Calculated properties

Crystal, Symmetry, System, expt., Method, Remark, Result
tetragonal lanthanum orthovanadate, -, "Na_V, 1 out of 6", -, DFT-HSE06, doubtful: two programs disagree under PBEsol, substitution energy 9.94 eV
Ag2S, Cmcm, "Hg substituting for Ag (6-fold site), 1 in 16", -, optB88-vdW, doubtful: it includes the strain energy of another functional's geometry, substitution energy 0.87 eV
orthorhombic FrRbSb3, Fmmm, "Sn_Sb (site 1 of 2), 1 out of 18", -, DFT-HSE06, -, substitution energy 0.54 eV
orthorhombic K2NaLi3Ni2O4, C222, -, -, DFT-r2SCAN, -, net moment 0.17 μB per atom
trigonal Ba2Zn6Sn3, P31m, "La_Ba, 1 out of 6", -, DFT-PBEsol, -, density of states within about 0.4 eV of the Fermi level 0.296 states/eV per atom
tetragonal TaIr4Al5, P4/mmm, "(110) surface, film thickness 8.3 Å", -, DFT-HSE06, -, calculated band gap 0.00 eV
rhombohedral Ba2PdSe, R-3m, -, -, DFT-HSE06, -, calculated band gap 1.18 eV
trigonal HfTaS2Se2, P-3m1, "Cl_Se, 1 out of 8", -, rVV10, -, density of states within about 0.4 eV of the Fermi level 0.341 states/eV per atom
IrRhAl4, -, "(010) film, about 7 Å thick (on the ordered crystal's own axes), with Co for the outermost Al", -, DFT-r2SCAN, -, net moment 0.76 μB per atom
orthorhombic Mg2MnGaN4, Pmn2_1, -, -, DFT-r2SCAN, -, mean electron mass 0.97 electron masses
ScPS4, -, "neutral S vacancy (site 2 of 4) in a sheet, 36-atom cell", -, N12-SX, -, calculated widest gap near the Fermi level 2.468 eV; calculated gap between filled and empty levels 2.468 eV
monoclinic Cd3ZnS4, Cm, -, -, DFT-PBEsol, -, lattice constant a 6.979 Å; lattice constant b 4.032 Å; lattice constant c 13.49 Å; density 4.716 g/cm³; mean distance to the nearest neighbour 2.446 Å; mean distance from Zn to its 4 nearest neighbours 2.391 Å
tetragonal MgRuGa, I4mm, "(110) surface, film thickness 11.2 Å", -, DFT-HSE06, -, density of states within about 0.2 eV of the Fermi level 0.393 states/eV per atom
linzhiite (iron disilicide), -, "(001) surface, film thickness 20.4 Å", -, DFT (LDA), -, density of states within about 0.2 eV of the Fermi level 0.461 states/eV per atom
hexagonal MoIr3, P6_3/mmc, "(0001) surface, film thickness 8.7 Å", -, DFT-r2SCAN, -, mean distance to the nearest neighbour 2.637 Å; distance between the film's outermost nuclei 6.479 Å; shortest distance between two atoms 2.617 Å
monoclinic zirconium disilicide, P2_1/m, -, ZrSi2 (Cmcm): Debye temperature = 678 K, DFT-r2SCAN, -, elastic Debye temperature 579.5 K
Ba4N2HI, R-3m, "Cl substituting for I, 1 in 4", -, DFT-r2SCAN, -, lattice constant a 4.102 Å; lattice constant c 45.23 Å; mean distance from the doped site to its 6 nearest neighbours 3.528 Å; change in volume per atom -1.600 %
MgZn5GeO8, Immm, -, -, rigid-ion Morse (force field), -, volume 9.8 Å³ per atom
monoclinic potassium dioxodithiomolybdate, C2/c, "(001) surface, film thickness 8.2 Å", -, r2SCAN+rVV10, -, ionization potential 6.05 eV
tetragonal Zr2Ti2CrN5, I4/mmm, "(110) surface, film thickness 6.6 Å", -, r2SCAN+rVV10, -, work function 2.66 eV
trigonal NaHf2N3, P-3m1, "O_N (3-fold site), 16.7% O substitution", -, DFT-r2SCAN, -, calculated widest gap near the Fermi level 1.374 eV; calculated gap between filled and empty levels 0.000 eV
tetragonal Ti2CrIr, P4/mmm, "neutral Ir_Cr, vs. pure elements, 32 atoms/cell", -, DFT-r2SCAN, "doubtful: the cells may be in different spin or electronic states, so their differences needn't come from the stated change", defect formation energy -3.31 eV
rhombohedral TaIr3, R-3m, "(0001) surface, film thickness 11.1 Å", -, DFT (LDA), -, work function 5.19 eV
V2WSi6, C222, "(001) surface, 12.7 Å film", -, DFT-r2SCAN, -, net moment 0.17 μB per atom
AuGeAs2, I-42d, "Ag substituting for Au, 1 in 8", -, PBEsol+D3(BJ), -, density of states within about 0.4 eV of the Fermi level 0.417 states/eV per atom
Hg3STe2, I-4m2, -, -, Stillinger-Weber (force field), -, bulk modulus 49 GPa
tetragonal sodium zinc arsenate, I-4, "(100) surface, film thickness 12.8 Å", -, HSEsol, -, electron affinity 3.84 eV
triclinic V3TaNb2C6, P-1, "W_Nb, 1 out of 4", -, DFT-HSE06, -, density of states within about 0.4 eV of the Fermi level 0.318 states/eV per atom
trigonal Ru3Ir2Ni, P3m1, "(11-20) surface, film thickness 8.1 Å", -, r2SCAN+rVV10, -, work function 4.68 eV
triclinic BaAsP2, P-1, -, -, DFT-HSE06, -, elastic Debye temperature 261.8 K
InTaO4, Cmmm, "(100) surface, 13.5 Å film", -, DFT-HSE06, -, electron affinity 5.70 eV
triclinic Nb2WMoSe8, P1, "neutral V_Se (site 7 of 8), vs. pure elements, 24 atoms/cell", -, r2SCAN+rVV10, -, defect formation energy 2.80 eV